{"formula": "Cu3Hf–a-Al2O3 interface", "xc": "r2SCAN with HSE06 band edges", "remark": "a learned potential made the glass; doubtful", "barrier height ΦBp [eV]": 4.33}
{"formula": "Fdd2 Au2O3(110) on I4mm BaSrTi2O6(110) [perovskite (100)]", "xc": "r2SCAN+rVV10 with HSE06 band edges", "valence band discontinuity ΔEv (positive if higher in Au2O3) [eV]": 0.988, "conduction band discontinuity ΔEc (positive if higher in Au2O3) [eV]": 0.183}
{"formula": "SrNb4O6 (001)/ZrSiO4 (110) interface", "xc": "r2SCAN+rVV10", "minimum interfacial distance [Å]": 2.28, "interface dipole (ID) [eV]": -0.873}
{"formula": "MgEr2Si2", "sg": "P4/mbm, #127", "xc": "DFT (r2SCAN)", "bulk modulus K [GPa]": 86}
{"formula": "NdBO3 (101)/CaO (100) stack", "xc": "r2SCAN+rVV10 with HSE06 band edges", "remark": "4f levels left out", "valence band discontinuity ΔEv (positive if higher in NdBO3) [eV]": -1.43, "conduction band discontinuity ΔEc (positive if higher in NdBO3) [eV]": -0.322}
{"formula": "Fm-3m Ni(100) on I41/a BaWO4(001)", "xc": "r2SCAN+rVV10", "minimum interfacial distance [Å]": 2.04, "interface dipole (ID) [eV]": 1.49}
{"formula": "Ir (001) on a WO3 (001) substrate", "xc": "r2SCAN+rVV10", "remark": "this method failed a lab check: a work of adhesion's change between two substrates", "interface separation energy [J/m²]": 0.860, "work of adhesion (capped at twice the metal surface energy) [J/m²]": 0.857, "equilibrium contact angle [degrees]": 139}
{"formula": "Li (110)/CuGaSe2 (101) interface", "xc": "r2SCAN+rVV10", "minimum interfacial distance [Å]": 2.40, "interface dipole (ID) [eV]": -1.13}
{"formula": "Fm-3m Cu(100) on Pmc21 ScAlN2(010) [wurtzite (10-10)]", "xc": "r2SCAN+rVV10", "minimum interfacial distance [Å]": 2.00, "interface dipole (ID) [eV]": 2.08}
{"formula": "R-3m RbTbSe2(10-11) on Fd-3m Si(100)", "xc": "r2SCAN+rVV10", "work of separation per unit area [J/m²]": 0.901, "minimum interfacial distance [Å]": 2.30, "interface dipole (ID) [eV]": -1.87}
{"formula": "Si0.1875Ge0.8125/Si0.875Sn0.125 on Ge(001)", "xc": "HSE06+SOC", "conduction band discontinuity ΔEc (positive if higher in Si0.875Sn0.125) [eV]": -0.475, "valence band discontinuity ΔEv (positive if higher in Si0.1875Ge0.8125) [eV]": 0.285, "calculated Eg(Si0.1875Ge0.8125) [eV]": 0.824}
{"formula": "Ta2O5 (100)/Rb2S (111) interface", "xc": "r2SCAN+rVV10", "work of separation per unit area [J/m²]": 0.311, "minimum interfacial distance [Å]": 2.96, "interface dipole (ID) [eV]": 1.50}
{"formula": "I-42m Cu2CdSnS4(001) on P4/nmm Bi2OS2(001)", "xc": "r2SCAN+rVV10 with HSE06 band edges", "valence band discontinuity ΔEv (positive if higher in Cu2CdSnS4) [eV]": 0.490, "conduction band discontinuity ΔEc (positive if higher in Cu2CdSnS4) [eV]": 0.621}
{"formula": "Cu (111)/MgPSe3 (0001) interface", "xc": "r2SCAN+rVV10", "remark": "this method failed a lab check: work of separation", "work of separation per unit area [J/m²]": 0.681}
{"formula": "Ce2N2Se (01-11) contacted by YSe (100)", "xc": "r2SCAN+rVV10 with HSE06 band edges", "remark": "this method failed a lab check: a barrier's change between two metals on one substrate", "barrier height ΦBn [eV]": 0.540, "barrier height ΦBp [eV]": 1.34}
{"formula": "InGaO3 (0001)/Nd2O3 (0001) stack", "xc": "r2SCAN+rVV10 with HSE06 band edges", "remark": "4f levels left out", "valence band discontinuity ΔEv (positive if higher in InGaO3) [eV]": -1.90, "conduction band discontinuity ΔEc (positive if higher in InGaO3) [eV]": -3.88}